First-principles data

Formula	Symmetry	Theory	Optical dielectric constant (real part, 633 nm)	Im(ε) at 633 nm
Sc2HfSb3	I4/mmm	r²SCAN+rVV10	9.0	13
HfZrSi	Ima2	r2SCAN	4.3	19
Ca2CuAu3Ge4	P-4m2	r2SCAN	-6.0	9.4
Ba6Pt2P	C2/m	r²SCAN+rVV10	0.38	6.1
La2PdSn3	Cm	r2SCAN	-1.9	22
CoInSn2Te	P4/mmm	r²SCAN+rVV10	26	33
CoPt5Zn4	P4/mmm	r2SCAN	-6.0	17
SrMg3Rh	P2_1/m	r2SCAN	-9.6	10
Sr2Mg6Au3	P-62m	r2SCAN	-17	8.4
Ta2Ru5P	Pbam	r2SCAN	18	26
Zr3NiSi3	C2/m	r2SCAN	3.9	20
SrNi2RhGa4	R-3m	r2SCAN	-4.6	13